Calculated properties

dissociation of adsorbed CH₂CHC(O)CCHC into adsorbed CHCHC(O)CCHC and H on Mo(110) by r2SCAN+rVV10//rev-vdW-DF2 (remark: the same calculation in rev-vdW-DF2 missed its lab check) -> activation barrier relative to the adsorbed reactant 0.52 eV
dissociation of adsorbed SiH<sub>2</sub>OC(CH<sub>3</sub>)(CHC(CH<sub>3</sub>)(O)) into acac* and SiH<sub>2</sub>* on Ru(10-15), acac: acetylacetonate by RPBE//rev-vdW-DF2 (remark: only an estimate, as no saddle converged; the top lies below the separated reactants or products) -> activation barrier relative to the adsorbed reactant -0.12 eV